Calculated properties

the Ag(111)/YN(100) interface was studied in r²SCAN+rVV10, where its closest atomic contact across the interface equals 2.47 angstrom and its dipole-induced potential shift at the interface equals 1.68 eV.